HSE06 hybrid DFT gives LaLuCu2O2Te2 (P4mm) a calculated Eg of 1.94 eV.
r2SCAN meta-GGA gives Sc₃In₂GaN₆ (P3̄m1, trigonal) a density ρ of 6.260 g/cm³, an average nearest-neighbor distance of 2.240 angstrom, a lattice parameter a of 3.211 angstrom, a c-axis length of 15.39 angstrom and a mean Ga-site bond distance (CN = 6) of 2.195 angstrom.
BEEF-vdW predicts that platinum digermanide (Pnnm, orthorhombic) has a N(E) within ~0.2 eV of EF of 0.408 states/eV per atom.
SOGGA11 predicts that CaSiSeO₆ (P312, trigonal) has an orientationally averaged electronic relative permittivity εr,∞ of 3.236, a n_avg (long-wavelength limit, mean over directions) of 1.799 and a birefringence (ne − no) of -0.184.
DFT-LDA predicts that CsGaSbH (P3m1) has a bulk modulus of 31 GPa.
r2SCAN meta-GGA gives Hf₃Ru₂Cu (P4/mmm, tetragonal) a N(E) within ~0.2 eV of EF of 0.488 states/eV per atom.
DFT (PBEsol) gives Sc₂ZnSnO₆ (R3, rhombohedral) (uniaxial strain ∥ [0001]: +1%) a lowest Γ-point phonon frequency excluding acoustic modes (imaginary reported as negative) of 105.4 1/cm, an orientationally averaged electronic relative permittivity εr,∞ of 4.751, a n_avg (long-wavelength limit, mean over directions) of 2.180 and a birefringence (ne − no) of -0.047.
r2SCAN meta-GGA gives Ni3In (P63/mmc) (+1.5% biaxial strain in the (11-20) plane) (remark: without LO-TO splitting) a maximum zone-center phonon frequency (no LO-TO splitting) of 260 1/cm.
DFT-LDA gives stannite Cu2ZnGeSe4 (I-42m) (-3.6% uniaxial strain along [100], other dimensions held) a lowest Γ-point phonon frequency excluding acoustic modes (imaginary reported as negative) of 55.27 1/cm.
rVV10 predicts that Sn₃S₃Se₂Te (P3m1, trigonal) has a density ρ of 5.183 g/cm³, an average nearest-neighbor distance of 2.733 angstrom, a lattice parameter a of 3.868 angstrom, a c-axis length of 18.24 angstrom and a first-shell ⟨d⟩ at the Sn site of 2.706 angstrom.
r2SCAN meta-GGA gives Ge₄P₅N₃ (R3, rhombohedral) a calculated Eg of 0.00 eV.
HISS predicts that Ti2Al (P63/mmc) has a N(E) within ~0.2 eV of EF of 0.650 states/eV per atom.
HSE06 hybrid DFT predicts that Al4CN2O (I-42m) (at 3 GPa) has a calculated lowest direct bandgap of 3.625 eV.
r2SCAN meta-GGA gives Ru₂AlP (P4/mmm, tetragonal) an electron-phonon resistivity at 300 K of 7.1 μΩ·cm.
DFT-LDA gives CuSn₂Sb (R3̄m, rhombohedral) a formation energy of 0.08 eV atom⁻¹.
HSE06 hybrid DFT predicts that silver thioarsenate (Pmn2₁, orthorhombic) has a calculated lowest direct bandgap of 1.655 eV.
HSE06 hybrid DFT gives Mg₃Cu₂ (P3̄m1, trigonal) a N(E) within ~0.2 eV of EF of 0.417 states/eV per atom.
SOGGA gives Ti₂TaN₃ (I4/mmm, tetragonal) an atomic volume of 9.7 Å³ per atom.
DFT (PBEsol) gives Ag2HgSnS4 (I-42m) (remark: without LO-TO splitting) a maximum zone-center phonon frequency (no LO-TO splitting) of 326 1/cm.
DFT (PBEsol) gives Mn₂FeNi (Pmm2, orthorhombic) (pressurized to 2 GPa) a lowest Γ-point phonon frequency excluding acoustic modes (imaginary reported as negative) of 150.0 1/cm.
CAM-B3LYP gives NaAlSbH (P63mc) a calculated Eg of 4.77 eV.
DFT (PBEsol) predicts that SrAg₆F₈ (R3̄, rhombohedral) (uniaxial strain ∥ [11̄00]: -3%) (remark: doubtful) has an εs of 12.0.
r2SCAN meta-GGA predicts that FeRhCoSi (F4̄3m, cubic) (uniaxial strain ∥ [001]: -2%) has a N(E) within ~0.2 eV of EF of 0.630 states/eV per atom, a mean carrier speed at the Fermi energy of 3.647 10⁵ m/s, a spin polarisation near the Fermi level of -50.82 %, a largest local spin magnetic moment μ_spin of 3.254 Bohr magnetons, an E(ε) − E(0) of 2.055 meV per atom and a uniaxial stress σ (positive in tension) of -2.978 GPa.
DFT (PBEsol) predicts that NaLi₂InP₂ (P3̄m1, trigonal) has an atomic volume of 17.7 Å³ per atom.